the gas-phase protolysis WH2(CH3)4 + H2 → WH3(CH3)3 + CH4 was studied in ωB97X-D3(BJ), where its W–C interatomic distance for the bond that reacts in the first reactant equals 2.10 angstrom, its W-C Mayer BO (reacting bond, reactant 1) equals 1.10, its W Hirshfeld charge (first reactant) equals 0.54 e, its bond length r(H–H) for the reacting bond of reactant 2 equals 0.76 angstrom and its Mayer bond index of the reacting H–H bond of the second reactant equals 1.00.
Within ωB97X-D3(BJ), the gas-phase ligand exchange WOF4 + Ga(CH3)3 → WO(CH3)F3 + Ga(CH3)2F is found to have a d(W–C) of the new bond in the first product of 2.11 angstrom, a Mayer bond order (MBO) of the newly formed W–C bond in the first product of 1.05, a charge on W in the first product from Hirshfeld population analysis of 0.92 e, a newly formed Ga–F bond distance in product 2 of 1.78 angstrom, a Mayer bond order of the new Ga-F bond in the second product of 0.93 and a Hirshfeld charge on Ga in the second product of 0.59 e.